DFT results

r2SCAN+rVV10 predicts that CsCu₂Sb₂Y (space group P-3m1) has a shortest Cu–Sb bond length of 2.57 Å, a shortest Y–Cu bond length of 3.06 Å and a shortest Cs–Sb bond length of 3.87 Å.

r2SCAN meta-GGA gives YCo2NiGa4 (space group R-3m) a mean Co spin moment together with the spin it induces in its surroundings of 1.18 μB.

HSE06 hybrid DFT predicts that Na3Tl(PO4)2 (space group C2/m) has a calculated Eg (direct) of 3.93 eV, a calculated SOC-corrected band gap of 3.62 eV and a calculated smallest direct gap including spin–orbit coupling (SOC) of 3.94 eV.

r2SCAN+U shifted to the HSE06 gap predicts that Ag₂Co₃F₈ (space group C2/m) has a refractive index n for 589 nm light polarised at 38° to the c axis of 1.60, a real part of the refractive index at 589 nm with the electric field 35° off the a axis of 1.61 and a refractive index for 589 nm light polarised parallel to the b-axis of 1.64.

r2SCAN+rVV10 shifted to the HSE06 gap gives LiTlAgCl3 (space group P21/m) a refractive index n for 589 nm light polarised at 49° to the c axis of 2.01, a refractive index for 589 nm light polarised parallel to the b-axis of 2.01 and a real part of the refractive index at 589 nm with the electric field 28° off the a axis of 2.06.

r2SCAN+rVV10 predicts that Pd2TiTe6 (space group C2/m) has a total DOS at the Fermi energy calculated with SOC of 0.58 per eV per atom.

r2SCAN meta-GGA gives VNi3Ga2 (space group P4/mmm) a reflectivity (450 nm) of 47 %, a reflectivity (550 nm) of 49 %, a reflectivity (633 nm) of 49 % and a reflectivity (650 nm) of 50 %.

r2SCAN meta-GGA predicts that Ag₂BiGa₂ (space group I4/mmm) has an unscreened Drude ħω_p of 7.68 eV, a lowest bare plasma energy over all polarisations of 5.87 eV, a lowest plasmon energy ħω_pl of 11.43 eV, a −ε1/ε2 at 633 nm of 0.83, a fraction of incident sunlight absorbed by an opaque specimen of 23 % and a fraction of daylight transmitted by a 10-nm-thick film of 16 %.

r2SCAN meta-GGA predicts that GaNNb₃ (space group Cmcm) has an ε2^inter(0.5 eV) of 48, an ε2^inter(0.75 eV) of 38, an ε2^inter(1 eV) of 38, an ε2^inter(1.25 eV) of 32, an ε2^inter(1.5 eV) of 33 and an ε2^inter(2 eV) of 26.

r2SCAN meta-GGA predicts that Zr3Nb2Ga3 (space group P63/mcm) has an average Bader volume of Zr of 17.6 Å^3, an average Bader volume of Nb of 17.2 Å^3 and an average Bader volume of Ga of 21.3 Å^3.

r2SCAN+rVV10 gives Na3Mn2CrTe6 (space group C2/m) a local magnetic moment on Mn of 4.16 μB and a local magnetic moment on Cr of 3.19 μB.

r2SCAN+rVV10 gives CsCuNpSe3 (space group Cmcm) a DOS-weighted average of E − E_VBM over occupied Np 5f states of -0.76 eV, a Se 4p orbital occupancy per atom of 4.6 and a DOS-weighted average of E − E_VBM over occupied Se 4p states of -2.30 eV.